| Crystal | System | Functional | Remark | Result |
|---|---|---|---|---|
| hydroxylated (0001) surface of wurtzite-type ZnO, bearing 5.6 bridging OH groups per square nanometre | reaction O-H* + In(NMe2)3 → O-In(NMe2)2* + HNMe2 (first ligand exchange), 1.08 nm² slab cell | HSE06-D3(BJ)//r2SCAN+rVV10 | not checked against measurements; the polar slab has an unscreened field | ΔE$_{ads}$ before reaction (negative if bound) -3.15 eV; energy of the separated products relative to the separated reactants -2.52 eV; reaction energy from separated reactants to adsorbed products, before desorption -3.09 eV; ΔE$_{des}$ of the gaseous product 0.58 eV |
| bare W(110) | dichlorobis(cyclopentadienyl)hafnium adsorbed on a full inhibitor layer of aniline (bound by aniline → C6H6N* + ½ H2; 2.0 per nm²), less one molecule per cell,, 1.48 nm² cell | transition-state theory on r2SCAN+rVV10 | not checked against measurements; with estimated vibrations | k$_{B}$ T² d ln k$_{des}$/dT for molecular desorption at 250 °C 1.76 eV; log10 of the prefactor of molecular desorption in s⁻¹ at 250 °C 18.8; common logarithm of k$_{des}$ in s⁻¹ for the molecularly adsorbed species leaving intact at 150 °C -2.2; common logarithm of k$_{des}$ in s⁻¹ for the molecularly adsorbed species leaving intact at 250 °C 1.8; common logarithm of k$_{des}$ in s⁻¹ for the molecularly adsorbed species leaving intact at 350 °C 4.5 |
| the gas-phase reaction Se(NEtMe)2 → SeH(NEtMe) + MeN=CHMe | - | transition-state theory on ωB97M(2)//PBE0-D3(BJ) | not checked against measurements | log10 of the high-pressure-limit rate constant in s⁻¹ at 200 °C -8.2; log10 of the high-pressure-limit rate constant in s⁻¹ at 300 °C -4.4; log10 of the high-pressure-limit rate constant in s⁻¹ at 400 °C -1.7 |
| a-InGaZnO (In:Ga:Zn = 5:1:6) | In atom (with a share of the trapped electrons; neighbours O at 2.06, 2.13, 2.25 and 2.27 Å; nearest metal Zn at 3.18 Å; 1.96 Å from the defect) at an O vacancy holding one H (charge -1; as H on metal; the missing O was bonded to 1 In, 1 Ga and 1 Zn; nearest metals In at 1.7 Å, In at 2.0 Å, In at 2.3 Å, Zn at 2.3 Å and Zn at 3.7 Å) | HSE06 on r2SCAN geometries | such values missed their lab check, which had only other elements; a learned potential made the glass; the structure isn't a minimum in HSE06; metals trap two of the electrons, and in HSE06 such forms are almost never as stable as charge +1 | quadrupole coupling constant C_Q of ¹¹⁵In 259 MHz; EFG asymmetry parameter η 0.56 |